DFT results

- CH3CH(CH3)OH* dissociation to CH3C(CH3)OH* + H* at the (0001) surface of ruthenium: harmonic transition-state theory on r2SCAN+rVV10//rev-vdW-DF2 (remark: the same calculation in rev-vdW-DF2 missed its lab check on barriers) log10(k1/s⁻¹), forward step, T = 200 °C 5.7, log10(k1/s⁻¹), forward step, T = 300 °C 6.9, log10(k1/s⁻¹), forward step, T = 400 °C 7.8, log10 of the reverse reaction rate per site in s⁻¹ at unit coverages and 300 °C 4.7, log10 of the probability of reaction per surface impingement from the gas at 300 °C -0.4
- the reaction MoO(OH)I2* → MoOI2* + OH* on Mo(111): harmonic transition-state theory on RPBE//rev-vdW-DF2 (remark: the barrier may be far too high, as the path may not begin at the reactant's lowest pose; only an estimate, as no saddle converged) log10(k1/s⁻¹), forward step, T = 200 °C 3.2, log10(k1/s⁻¹), forward step, T = 300 °C 4.9, log10(k1/s⁻¹), forward step, T = 400 °C 6.1
- conversion of adsorbed CH3C(O)CHCHCHCH and adsorbed oxygen into adsorbed CH2C(O)CHCHCHCH and adsorbed OH on Rh(111): harmonic transition-state theory on r2SCAN+rVV10//rev-vdW-DF2 (remark: the same calculation in rev-vdW-DF2 missed its lab check on barriers; the barrier may be too low, as DFT didn't follow the whole path; the slab's lower magnetic state isn't used) log10 of the forward reaction rate per site in s⁻¹ at unit coverages and 200 °C 2.0, log10 of the forward reaction rate per site in s⁻¹ at unit coverages and 300 °C 3.9, log10 of the forward reaction rate per site in s⁻¹ at unit coverages and 400 °C 5.2, log10 of the reverse reaction rate per site in s⁻¹ at unit coverages and 300 °C 3.2
- surface reaction Ni(C2H5)Cl* + H* ⟶ NiCl* + C2H6* on the Al/Ni-terminated NiAl(110) slab: harmonic transition-state theory on r2SCAN+rVV10//rev-vdW-DF2 (remark: the same calculation in rev-vdW-DF2 missed its lab check on barriers; the saddle is only one stage's, and another may be higher; DFT didn't follow the whole path) log10 of the forward reaction rate per site in s⁻¹ at unit coverages and 200 °C 8.4, log10 of the forward reaction rate per site in s⁻¹ at unit coverages and 300 °C 9.3, log10 of the forward reaction rate per site in s⁻¹ at unit coverages and 400 °C 9.8, log10 of the reverse reaction rate per site in s⁻¹ at unit coverages and 300 °C 9.1
- the reaction CH2C* → CH2* + C* on Si/Ti-terminated C54-TiSi2(131) (axes a < b < c): harmonic transition-state theory on optB88-vdW//rev-vdW-DF2 (remark: the same calculation in rev-vdW-DF2 missed its lab check on barriers) log10(k1/s⁻¹), forward step, T = 200 °C -3.6, log10(k1/s⁻¹), forward step, T = 300 °C -0.6, log10(k1/s⁻¹), forward step, T = 400 °C 1.4
- elementary step MoO(NH)Cl4* + H* → MoO(NH)Cl3* + HCl* on β-Mo2N(001) with mixed Mo/N termination: harmonic transition-state theory on optB88-vdW//rev-vdW-DF2 (remark: the same calculation in rev-vdW-DF2 missed its lab check on barriers; a much lower path may exist; only an estimate, as no saddle converged; further bonds break past the saddle) log10 of the forward reaction rate per site in s⁻¹ at unit coverages and 200 °C -12.3, log10 of the forward reaction rate per site in s⁻¹ at unit coverages and 300 °C -7.8, log10 of the forward reaction rate per site in s⁻¹ at unit coverages and 400 °C -4.6, log10 of the reverse reaction rate per site in s⁻¹ at unit coverages and 300 °C -13.2
- loss of a C atom from CH3C(C)CH* to the Al/Sc-terminated Al3Sc(111) surface, leaving CH3CCH* + C*: harmonic transition-state theory on rev-vdW-DF2 (remark: this method missed its lab check on barriers) log10(k1/s⁻¹), forward step, T = 200 °C -2.0, log10(k1/s⁻¹), forward step, T = 300 °C 0.6, log10(k1/s⁻¹), forward step, T = 400 °C 2.4
- TiF4* + H* -> TiF3* + HF* step on the Al-terminated Al3Ti(110) slab: harmonic transition-state theory on RPBE//rev-vdW-DF2 (remark: the saddle is only one stage's, and another may be higher; DFT didn't follow the whole path) log10 of the forward reaction rate per site in s⁻¹ at unit coverages and 200 °C -6.2, log10 of the forward reaction rate per site in s⁻¹ at unit coverages and 300 °C -2.4, log10 of the forward reaction rate per site in s⁻¹ at unit coverages and 400 °C 0.2, log10 of the reverse reaction rate per site in s⁻¹ at unit coverages and 300 °C 11.4
- CH3C(CH2)CH3* dissociation to CH3C(CH)CH3* + H* at the (111) surface of iridium: harmonic transition-state theory on RPBE//rev-vdW-DF2 log10(k1/s⁻¹), forward step, T = 200 °C 10.2, log10(k1/s⁻¹), forward step, T = 300 °C 10.7, log10(k1/s⁻¹), forward step, T = 400 °C 11.0, log10 of the reverse reaction rate per site in s⁻¹ at unit coverages and 300 °C 8.3, log10 of the probability of reaction per surface impingement from the gas at 300 °C -7.2
- the reaction IrCl(CO)3* + AlI2* → Ir(CO)3* + AlClI2* on Al/Ir-terminated IrAl(110): harmonic transition-state theory on rev-vdW-DF2 (remark: this method missed its lab check on barriers; only an estimate, as no saddle converged) log10 of the forward reaction rate per site in s⁻¹ at unit coverages and 200 °C 13.0, log10 of the forward reaction rate per site in s⁻¹ at unit coverages and 300 °C 13.1, log10 of the forward reaction rate per site in s⁻¹ at unit coverages and 400 °C 13.1, log10 of the reverse reaction rate per site in s⁻¹ at unit coverages and 300 °C 0.2
- reaction hfac* → CF3CCHC(CF3)O* + O* on Al-terminated θ-CuAl2(001), hfac: hexafluoroacetylacetonate: harmonic transition-state theory on rev-vdW-DF2 (remark: this method missed its lab check on barriers; the surface itself rearranges) log10(k1/s⁻¹), forward step, T = 200 °C 10.9, log10(k1/s⁻¹), forward step, T = 300 °C 11.3, log10(k1/s⁻¹), forward step, T = 400 °C 11.6, log10 of the reverse reaction rate per site in s⁻¹ at unit coverages and 300 °C -0.2
- CH3OH* → CH3* + OH* on the Si-terminated (10-11) surface of hexagonal MoSi2: harmonic transition-state theory on optB88-vdW//rev-vdW-DF2 (remark: the same calculation in rev-vdW-DF2 missed its lab check on barriers; a structure isn't fully relaxed) log10(k1/s⁻¹), forward step, T = 200 °C 6.2, log10(k1/s⁻¹), forward step, T = 300 °C 7.6, log10(k1/s⁻¹), forward step, T = 400 °C 8.6, log10 of the reverse reaction rate per site in s⁻¹ at unit coverages and 300 °C -8.2, log10 of the probability of reaction per surface impingement from the gas at 300 °C -3.8